First-principles data

[MN12-SX] RhMo (P4/mmm): density of states within about 0.2 eV of the Fermi energy = 0.357 states/eV per atom, average Fermi velocity = 10.10 10⁵ m/s
[r²SCAN+rVV10] PtCoBr6 (C2/m), antiferromagnetic order between adjacent (010) planes: maximum spin magnetic moment on a single atom = 2.565 Bohr magnetons, energy relative to the ferromagnetically initialized state = -3.79 meV per Co atom
[LDA] Ga2Ni4YLa (P-6m2), +3.6% equibiaxial strain in (0001): density of states within about 0.2 eV of the Fermi energy = 0.588 states/eV per atom, E(ε) − E(0) = 28.59 meV per atom, avg. in-plane stress (+ = tension) = 7.709 GPa
[PET-OMAD-S (machine-learned potential)] CdSrK2Sb2 (P-4m2): enthalpy of formation = -0.59 eV atom⁻¹